V_O + 2 F near the amorphous SiO₂/amorphous InGaZnO₄ interface, model 2, 0.5 Å deep in a-SiO₂, measured from interface 2
functional: HSE06 hybrid DFT
remark: one site in one model; shallow levels aren't counted
charge state stable throughout the band gap of amorphous InGaZnO₄: 0.00 e

substitutional tungsten (W_Ga) near the interface in an amorphous Al₂O₃-on-InGaZnO₄ stack, both layers amorphous, 0.5 Å deep in a-InGaZnO₄, measured from interface 1
functional: HISS
remark: one site in one model; shallow levels aren't counted; includes a wider rearrangement of the stack
charge state stable throughout the band gap of amorphous InGaZnO₄: 3 e

an O vacancy near the interface of amorphous HfO2 on amorphous InGaZnO4, 5.7 Å into the amorphous HfO2 from interface 1
functional: r2SCAN meta-GGA
remark: one site in one model; shallow levels aren't counted; a lower structure may be missing
charge state stable throughout the band gap of amorphous InGaZnO₄: 2 e